Calculations on Ag6 Ca3 Si5 Sn1 (space group No. 42) with HISS (remark: doubtful: it includes the strain energy of another functional's geometry) yield an energy of mixing from CaAg2Si2 and CaAg2Sn2 in the I4/mmm structure of 16.05 meV/atom.